{"formula": "a Ge dangling bond (backed by three Ge) near the interface of GeO2 on Ge(001)", "case": "1.5 Å into the Ge from interface 2, total charge 0, reaction: Ge• + HCl → Ge-Cl + H", "xc": "LC-ωPBE", "remark": "one path at one site in one model; the released atom ends up bonded, not free; an end point may not be fully relaxed; the path dips below its start; the reactants have a lower arrangement; not checked against measurements", "E_IS relative to neutral DB + HCl(g) [eV]": 1.28}
{"formula": "the aqueous equilibrium [Bi(NH2OH)(H2O)7]³⁺ + NH2OH ⇌ [Bi(NH2OH)2(H2O)6]³⁺ + H2O", "case": "ligand, in any protonation state: hydroxylamine", "xc": "DLPNO-CCSD(T)/CBS//B3LYP-D4 plus ωB97M-V/SMD solvation with no outer waters", "remark": "the same calculation in ωB97M-V/SMD missed its lab check; the method's mean absolute error on like measurements is 9.5 log units", "log stability constant (log₁₀ K) at 25 °C": 3.0}
{"formula": "V_W on the Si-terminated C11b WSi2(112) surface", "case": "top atoms shifted to the lowest form found in the cut's own cell", "xc": "r²SCAN + transition-state theory with r²SCAN vibrations", "remark": "this method missed its lab check on pure metals' adatoms; its lowest form is Si vacancy plus W vacancy plus Si adatom; a lower path may exist; may depend on the cell's size; this form of the face wouldn't be stable in equilibrium", "log10 D of the defect itself, not weighted by its concentration, in cm²/s at 300 °C along [11-1]": -40.9}
{"formula": "polar orthorhombic ZrO2(111) thin film (space group Pca2_1) with gold (111) top and bottom electrodes shorted together", "case": "6 cation planes thick, fcc Au strained to fit the film, abrupt single-domain model, polarization counted from cubic fluorite", "xc": "r²SCAN+rVV10", "remark": "the same calculation in HSE06 missed its lab check; the electrode is strained by up to 6.8%; an electrode reconstructed", "n-type SBH (polarization away from the interface) [eV]": 2.17, "conduction-band offset from the electrode Fermi level (P toward the interface) [eV]": 1.86, "p-type Schottky barrier with polarisation pointing away from the interface [eV]": 2.25, "φ_Bp at the interface where P points from the film into the electrode [eV]": 2.56}